First-principles data

hybrid DFT (HSE06) predicts that substitutional lithium on the magnesium site adjacent to substitutional nitrogen on the oxygen site in MgO (magnesium monoxide) (charge +3, spin 1/2, about Cs symmetry, nucleus: Mg with 6 O at 1.97 to 2.15 Å and 1 N at 2.46 Å, 2.46 Å from the atom with the most spin) (remark: the isotropic part lacks core polarization) has a smallest-magnitude principal value of the ²⁵Mg hyperfine tensor of -1.41 MHz, a ²⁵Mg A-tensor eigenvalue ranked second by absolute value of -1.46 MHz and a ²⁵Mg HFC principal component A$_{ii}$ (largest in magnitude) of -2.58 MHz.